When the initial uptake of MoCl5 after the inhibitor aniline (100 Pa; a layer with a one-molecule gap in each cell wherever it stays) on bare Mo(110) versus bare amorphous HfO2 (precursor at 10 Pa) is calculated with transition-state theory on r2SCAN+rVV10 (no better than guessing on published processes) (remark: this method missed its lab check on sticking probabilities; first steps on ideal surfaces, not a film's selectivity; one patch of a glass that a learned potential made; this approach missed its lab check on selectivity; uptake on Mo(110) may be too high; uptake on bare HfO2 may be too high), the log10 of the uptake rate on Mo(110) over that on bare HfO2 (250 °C) is 0.0, the log10 of the uptake rate on Mo(110) over that on bare HfO2 (400 °C) is 0.0 and the log10 of the uptake rate on Mo(110) over that on bare HfO2 (550 °C) is 0.0.